{"compound": "α-AlF3(01-12) carrying one AlF3 adspecies", "system": "ligand transfer F* + GaCl3 → Cl* + GaFCl2, which hands Cl to the added Al atom (originally bonded to 5 F), 1.92 nm² supercell", "method": "rev-vdW-DF2//r2SCAN+rVV10", "remark": "r2SCAN+rVV10 missed its lab check on barriers; a higher saddle may lie on the way; a lower path may exist; the barrier may be largely the molecule's release from another site", "activation barrier (from the adsorbed state) [eV]": 1.79, "transition-state energy (relative to the separated reactants) [eV]": 0.23, "reverse barrier (from the adsorbed products) [eV]": 0.83, "overall barrier (largest rise from any state to a later one, desorption included) [eV]": 2.22}
{"compound": "rutile SnO2", "space_group": "P42/mnm", "system": "Si on Sn's site, charge +1, spin 1/2, about C2v symmetry, nucleus: Sn with 6 O at 2.06 to 2.09 Å, 4.87 Å from the atom with the most spin, mean of 4 alike", "method": "PBEsol on HSE06 geometries", "remark": "the isotropic part lacks core polarization", "isotropic ¹¹⁹Sn hyperfine coupling a [MHz]": 17.5, "axial ¹¹⁹Sn hyperfine coupling b (A∥ = a + 2b) [MHz]": -0.26}
{"compound": "polar orthorhombic (Pca21) Hf0.5Zr0.5O2 with Sn on 6.25% of the cation sites and uncompensated vacancies on 3.12% of the O sites", "system": "stress-free, one quasi-random Hf15Zr15Sn2O62 cell, single domain, axis 1 the long one and 3 along the polarization as counted from fluorite", "method": "hybrid DFT (HSE06)", "remark": "not checked against measurements", "piezoelectric constant d33 [pm/V]": -1.0, "piezoelectric constant d31 [pm/V]": -4.9, "piezoelectric constant d32 [pm/V]": -2.7, "piezoelectric constant d15 [pm/V]": -5.5, "piezoelectric constant d24 [pm/V]": 6.4, "piezoelectric constant d33,f of a clamped film (along c) [pm/V]": -3.01}
{"compound": "the gas-phase silylation TaCl5 + Si2Cl6 → Ta(SiCl3)Cl4 + SiCl4", "method": "PW6B95-D3(BJ)//ωB97X-D3(BJ)", "remark": "not checked against measurements; a far lower saddle may exist", "activation enthalpy at 298 K (from separated reactants, singlet path) [kJ/mol]": 150.5}
{"compound": "pristine AlN(10-10)", "system": "etch step F2(g) → F (on 1 Al) + F (on 1 N) (F2 breaking its F-F bond), cell area 0.93 nm²", "method": "RPBE//r2SCAN+rVV10", "remark": "not checked against measurements", "reaction energy (from the separated reactants to the product) [eV]": -5.51}
{"compound": "gaseous AlMe2(NCO)⁻", "system": "doublet, anion of: (isocyanato)dimethylaluminium", "method": "ωB97X-D3(BJ)", "Hirshfeld charge on the Al atom [e]": 0.18, "Hirshfeld charge on each methyl ligand [e]": -0.33, "Hirshfeld charge on the isocyanato ligand [e]": -0.51, "Hirshfeld spin population on the Al atom": 0.75, "Hirshfeld spin population on each methyl ligand": 0.09, "Hirshfeld spin population on the isocyanato ligand": 0.07}
{"compound": "β-Si3N4(0001) (NH2: 6.0 nm⁻², NH: 6.0 nm⁻²)", "system": "gain peak (mostly the rock of CH3 bonded to O) in the infrared difference spectrum (after less before, reacting groups only, field normal to the surface, 20 cm-1 line width) of the step N-H* + Hf(OMe)4 → N-Hf(OMe)3* + MeOH, 1.5 nm² surface cell", "method": "r2SCAN+rVV10", "remark": "such values missed their lab check in r2SCAN+rVV10; the product may have lower forms", "harmonic wavenumber [cm-1]": 1181}
{"compound": "pair of neutral C and I atoms in vacuum", "system": "head-on approach along the lowest potential curve found, at the stated c.m. energy", "method": "scalar-relativistic Hartree-Fock", "remark": "not checked against measurements", "distance of closest approach (at 1000 eV) [Å]": 0.4383, "distance of closest approach (at 3000 eV) [Å]": 0.2765}
{"compound": "non-crystalline Ga-Zn oxide of metal composition Ga:Zn = 1:2", "system": "Zn atom (neighbours O at 1.93, 1.95 and 1.96 Å; H at 1.68 Å; nearest metal Zn at 2.89 Å; 1.68 Å from the defect) at interstitial H (charge 0; as H on metal; nearest metals Zn at 1.7 Å, Zn at 1.9 Å, Ga at 2.9 Å, Zn at 3.6 Å and Ga at 3.7 Å)", "method": "LAK on r2SCAN geometries", "remark": "a learned potential made the glass; the structure isn't a minimum in HSE06; this form is never the stable one in HSE06", "net s spin on the atom (in its PAW sphere) [electrons]": -0.012, "net p spin on the atom (in its PAW sphere) [electrons]": 0.014, "net d spin on the atom (in its PAW sphere) [electrons]": 0.089}
{"compound": "reaction Ta(N(CH3)2)5(NH2)* → Ta(N(CH3)2)4(NH2)* + N(CH3)2* on N-terminated ε-TaN(10-11)", "method": "r2SCAN+rVV10//rev-vdW-DF2", "remark": "this method puts whole depositions too far uphill", "reaction energy (each species adsorbed separately) [eV]": -2.56}
{"compound": "amorphous SiO2 with 4.1 OH/nm²", "system": "AlCl3 adsorbed, surface cell area 1.45 nm²", "method": "r2SCAN+rVV10", "remark": "one patch of a glass that a learned potential made; the reference surface relaxed to a lower form; the slab has a lower form", "change in the cell's dipole moment on adsorption (positive if its positive end points outward) [e Å]": -0.60, "zero-point correction to the adsorption energy [eV]": 0.02, "harmonic entropy of adsorption (250 °C, 1 bar) [J/(mol K)]": -174}
{"compound": "Mo(CO)6 on the bare iridium (111) surface", "system": "molecular adsorbate, areal density 0.98 nm⁻²", "method": "r2SCAN+rVV10", "remark": "at best metastable, as a reacted form is lower in r2SCAN+rVV10", "net Bader charge on the adsorbate [e]": -0.21, "work function change on adsorption [eV]": 0.20}
{"compound": "perovskite-structured SrTiO3 with 1 vacancy on the Ti sublattice and 2 on the O sublattice per 8 f.u.", "system": "most stable configuration found, fully relaxed, P1 symmetry, pseudocubic a ≤ b ≤ c, clamped single-domain values at 0 K", "method": "DFT-LDA", "remark": "the same calculation in r2SCAN+rVV10 missed its lab check; the cell is polar, so this may be a frozen ferroelectric's response; omits the quantum motion that keeps real SrTiO3 non-polar", "permittivity between fields of ±1 MV/cm (along a)": 85.1, "polarization induced by 1 MV/cm (along a, in the stiffer sense) [μC/cm²]": 7.14, "energy density stored at 1 MV/cm (along a, in the stiffer sense) [J/cm³]": 3.39, "polarization induced by 1 MV/cm (along a, in the softer sense) [μC/cm²]": 7.75, "energy density stored at 1 MV/cm (along a, in the softer sense) [J/cm³]": 3.76}
{"compound": "amorphous TiO2 with 4.1 OH per nm²", "system": "reaction [C6H5N]H* + Ru(EtCp)2 → [C6H5N]Ru(EtCp)* + EtCpH (Ru(EtCp)2 = bis(ethylcyclopentadienyl)ruthenium) at a full inhibitor layer of aniline (bound by aniline + OH* → C6H6N* + H2O; 2.7 per nm²), 1.46 nm² cell", "method": "optB88-vdW//r2SCAN+rVV10", "remark": "not checked against measurements; an unconfirmed saddle; one patch of a glass that a learned potential made", "transition-state energy (relative to the separated reactants) [eV]": 0.98, "activation barrier (from the adsorbed state) [eV]": 2.42}
{"compound": "interstitial H in amorphous In-Ga-Zn oxide (In:Ga:Zn = 10:1:1)", "system": "mean over sites", "method": "r2SCAN + transition-state theory", "remark": "a learned potential made the glass; not checked against measurements; in r2SCAN it would probably ionise first at some sites", "log10 of the lowest-barrier hop's rate per second (charge -1, H moves among the metals, at 100 °C)": 2.3, "log10 of the lowest-barrier hop's rate per second (charge -1, H moves among the metals, at 250 °C)": 5.4, "log10 of the lowest-barrier hop's rate per second (charge -1, H moves among the metals, at 400 °C)": 7.1}
{"compound": "HfCl4 adsorbed on bare TiN(111), ending in Ti", "system": "coverage 1.08 per nm², intact", "method": "r2SCAN+rVV10", "remark": "this method missed its lab check; the program warned about an electronic state; partly dissociated, with a bond stretched by over 18%; may include a change of the slab's magnetic state; the slab's magnetism is unchecked; the slab's magnetism is probably much exaggerated; at best metastable, as a reacted form is lower in r2SCAN+rVV10", "adsorption energy (negative if bound) [eV]": -3.92}
{"compound": "the gas-phase dissociation InMe2(SiCl3)⁺ → InMe2⁺ + SiCl3", "method": "ωB97M-V//ωB97X-D3(BJ)", "remark": "not checked against measurements", "dissociation energy at 0 K [eV]": 0.44}
{"compound": "single Ta atom adsorbed on Cu(110)", "method": "DFT (PBEsol)", "remark": "the same calculation in r2SCAN+rVV10 missed its lab check on barriers; the adatom is metastable, as it's lower once it enters or rearranges the surface", "hopping diffusion barrier in the easiest direction [eV]": 0.066, "hopping diffusion barrier in the second easiest direction [eV]": 2.414, "barrier for exchange with a surface atom [eV]": 0.066}
{"compound": "S in place of one Si atom 2.5 Å below the Si-terminated tetragonal MoSi2(112) surface", "method": "rev-vdW-DF2", "remark": "this method missed its lab check on pure metals", "substitution energy (S taken from gaseous H2S minus H2, Si returned to solid Si) [eV]": 0.62, "segregation energy (from the like site 4.4 Å deep, negative if this site is favored) [eV]": -0.09}
{"compound": "polar o-Hf0.5Zr0.5O2 with 3.12% of the cations replaced by C", "system": "no applied stress, random alloy modelled by one Zr16Hf15CO64 SQS, single-domain, axis convention: 1 the longest axis, 3 parallel to P on the fluorite-referenced branch", "method": "DFT (PBEsol)", "remark": "not checked against measurements", "piezoelectric constant e33 [C/m²]": -1.09, "piezoelectric constant e31 [C/m²]": -1.37, "piezoelectric constant e32 [C/m²]": -1.36, "piezoelectric constant e15 [C/m²]": -0.23, "piezoelectric constant e24 [C/m²]": 0.59}
{"compound": "ruthenium metal", "space_group": "P63/mmc", "system": "impurity-diffusion jump of one tin atom into a neighboring ruthenium vacancy, jump vector (1, 1, 0) in fractional coordinates, jump length 2.7 Å", "method": "r2SCAN + a wind-force scattering model", "remark": "this method missed its lab check; its sign is often wrong in transition metals", "electron-wind coefficient K, the wind's effective charge times the resistivity (negative if pushed along the electron flow) (current along the jump) [μΩ cm]": 83}
{"compound": "an isolated pair of neutral Kr and I atoms", "system": "lowest electronic state found, relative to the separate atoms", "method": "scalar-relativistic CCSD(T)", "remark": "not checked against measurements", "interaction energy (0.9 Å apart) [eV]": 375.3, "interaction energy (1 Å apart) [eV]": 248.2, "interaction energy (1.1 Å apart) [eV]": 170.0, "interaction energy (1.2 Å apart) [eV]": 118.3, "interaction energy (1.3 Å apart) [eV]": 82.90, "interaction energy (1.4 Å apart) [eV]": 58.27}
{"compound": "hydrogenated amorphous silicon carbonitride (SiCN:H) with 21% H (modelled as Si46N32C26H28)", "system": "over 5 cells of 132 atoms", "method": "PBE0-D3(BJ) on r2SCAN+rVV10 geometries", "remark": "the glass is a bond-switching model; the gap may be that of defects", "calculated median gap at Γ with tail states [eV]": 3.42}
{"compound": "elementary step NH3* → NH2* + H* on the Al-terminated (110) surface of γ-TiAl", "method": "optB88-vdW//rev-vdW-DF2", "remark": "not checked against measurements", "reaction energy (each species adsorbed separately) [eV]": -0.74}
{"compound": "pair of neutral Li and Mn atoms in vacuum", "system": "lowest-energy state found, separate α and β spatial orbitals", "method": "scalar-relativistic r2SCAN", "net number of unpaired spins (0.3 Å apart)": 2, "net number of unpaired spins (0.35 Å apart)": 2, "net number of unpaired spins (0.4 Å apart)": 2, "net number of unpaired spins (1 Å apart)": 2, "net number of unpaired spins (1.3 Å apart)": 4}
{"compound": "splitting of chemisorbed CHCHCHCHCC into adsorbed CCHCHCHCC and a hydrogen adatom on Si-terminated WSi2(112) with the tetragonal structure", "method": "optB88-vdW//rev-vdW-DF2", "remark": "the same calculation in rev-vdW-DF2 missed its lab check; the surface itself rearranges", "activation barrier from the adsorbed reactant [eV]": 1.39}
{"compound": "Cl-terminated Si(001)-(2×1) with one subsurface Ge atom directly below the reaction site", "system": "reaction SiCl2(g) + Cl* → SiCl3* (insertion in a surface bond) at a surface Si atom, 2.36 nm² supercell", "method": "transition-state theory on HSE06-D3(BJ)//r2SCAN+rVV10", "remark": "not checked against measurements", "log10 of the rate of crossing the barrier in s⁻¹ (from the gas at 1 Torr, per free site, 400 °C)": 0.9, "log10 of the rate of crossing the barrier in s⁻¹ (from the gas at 1 Torr, per free site, 600 °C)": 1.0, "log10 of the rate of crossing the barrier in s⁻¹ (from the gas at 1 Torr, per free site, 800 °C)": 1.1, "log10 of the rate of crossing the barrier in s⁻¹ (from the gas at 1 Torr, per free site, 1000 °C)": 1.2, "log10 of the rate constant of crossing the barrier in s⁻¹ (from the adsorbed state, 400 °C)": 9.1, "log10 of the rate constant of crossing the barrier in s⁻¹ (from the adsorbed state, 600 °C)": 9.6}
{"compound": "aqueous species CrOF4(OH)⁻", "system": "singlet state, octahedral geometry", "method": "ωB97M-V/SMD//B3LYP-D4 with 12 explicit outer waters", "remark": "a relaxation didn't converge; a species often fell apart among outer waters", "total intrinsic atomic orbital charge on the outer waters [e]": -0.25}
{"compound": "bare W(110)", "system": "surface W atom (bonded to 10 W, and to Mo of the adsorbate; level with the adsorbate-free surface's top heavy atom) beside the adsorbed product of the step MoO2Cl2 → MoO2Cl* + Cl*, coverage 0.88 per nm²", "method": "r2SCAN ΔSCF on r2SCAN+rVV10 geometries", "remark": "its lab check passed, but had no case like this; the product may have lower forms", "core-level W 4f7/2 binding energy (from the Fermi level, calibrated to one measured line) [eV]": 30.89, "core-level W 4f7/2 binding-energy shift (relative to the substrate's own line) [eV]": -0.50, "initial-state part of the W 4f7/2 shift (relative to the substrate's own line) [eV]": -0.47, "final-state (screening) part of the W 4f7/2 shift (relative to the substrate's own line) [eV]": -0.03}
{"compound": "Ru substituting for Ni at the Σ5 (310)[001] symmetric tilt grain boundary in CsCl-type NiAl", "system": "one solute atom per 0.78 nm²", "method": "DFT (PBEsol)", "remark": "not checked against measurements", "Rice-Wang change in the work of separation per solute atom (negative if embrittling) (solute at its most stable site on either fracture surface) [eV]": 0.14}
{"compound": "In-Ga-Zn oxide (amorphous, 1:4:1 metal atomic ratio)", "system": "O atom (neighbours Ga at 1.83 Å (which has 5 O), Ga at 1.90 Å (3 O), Ga at 1.92 Å (5 O); 2.64 Å from the defect) at an O vacancy holding one H (charge -1; as H on metal; the missing O was bonded to 1 In and 2 Ga; nearest metals Ga at 1.4 Å, In at 1.9 Å, Ga at 2.1 Å, In at 3.4 Å and Ga at 3.5 Å)", "method": "LAK on r2SCAN geometries", "remark": "such values missed their lab check; a learned potential made the glass; metals trap two of the electrons, and in HSE06 such forms are almost never as stable as charge +1", "quadrupole coupling C_Q of ¹⁷O [MHz]": 4.98, "field-gradient asymmetry η": 0.30}
{"compound": "Rh2Ge", "space_group": "Pnma", "system": "r2SCAN structure, axes b < a < c", "method": "DFT (PBEsol)", "ballistic conductance per area (across the (111) plane) [×10¹⁵ S/m²]": 0.515}